Simulation summary

Task: estimate the RPBE result for C diffusion along the (10-13)[1-210] symmetric tilt grain boundary in hcp Ru (remark: the same calculation in r2SCAN missed its lab check).
Answer: Em(C_i) along [1-210] 1.51 eV and Em(C_i) along [30-3-2] 2.37 eV

Q: What does r2SCAN give for C diffusion along the Σ3(111)[1-10] symmetric tilt GB in bcc Ta (remark: this method missed its lab check)?
A: The Em(C_i) along [1-10] is 2.33 eV and the Em(C_i) along [11-2] is 2.33 eV.